Computed values

Within r2SCAN, HfCoNi$_2$Be$_2$ (Cmmm) is found to have a formation energy of -0.39 eV per atom.